We ran r2SCAN on C5Ta6 in C2/m, monoclinic and found that its minimum Ta–C interatomic distance is 2.13 Å.

When LiNiO2 in P21/c, monoclinic is calculated with r2SCAN+U, the CBM effective mass is 4.20 m_0.

We ran r2SCAN on CeHf3O8 in P-1, triclinic and found that its elastic constant C24 is 29.7 GPa, its elastic constant C25 is -6.6 GPa, its elastic constant C26 is -16.7 GPa, its elastic constant C34 is 16.4 GPa, its elastic constant C35 is 14.6 GPa and its elastic constant C36 is -40.3 GPa.

When TmWC2 in Pnma is calculated with r2SCAN, the elastic constant C44 is 129 GPa, the elastic constant C55 is 147 GPa and the elastic constant C66 is 132 GPa.

We ran r2SCAN+rVV10 on LaGaSe2 in C2 and found that its effective electron mass at 3° to the ab-plane normal is 0.39 m_0 and its effective mass of electrons in the plane perpendicular to that direction is 0.33 m_0.

When Ni7V in Fm-3m, cubic is calculated with r2SCAN, the closest Ni–Ni contact distance is 2.47 Å and the minimum V–Ni interatomic distance is 2.47 Å.

When C13H14F2N6O2 in P-1 is calculated with r2SCAN+rVV10 shifted to the HSE06 gap, the direct optical absorption onset E_onset at 1 μm⁻¹ is 5.36 eV, the calculated absorption onset energy minus bandgap is 0.02 eV, the direct optical absorption onset E_onset at 10 μm⁻¹ is 5.42 eV, the coefficient of direct absorption for 589 nm light is 0.00 per μm and the limiting efficiency of a 0.5-micrometre-thick solar cell based on the direct absorption spectrum is 0.0 %.

We ran r2SCAN on AgCu4Hf in F-43m, cubic and found that its ε_2 at 3 eV excluding the intraband (Drude) term is 12 and its ε_2 at 5 eV excluding the intraband (Drude) term is 7.0.